Simulation summary

According to LAK on r2SCAN geometries, an O atom (bonded to 2 In, 1 Ga and 1 Zn; 2.98 Å from the defect) at an O vacancy holding one H (charge +1; as H on metal; the missing O was bonded to 2 Ga and 1 Zn; nearest metals Ga at 1.8 Å, Zn at 1.8 Å, Ga at 2.9 Å, Zn at 3.8 Å and Ga at 3.9 Å) in amorphous InGaZnO4 (remark: such values missed their lab check; a learned potential made the glass) has a ¹⁷O NMR quadrupolar coupling parameter C_Q of 3.10 MHz.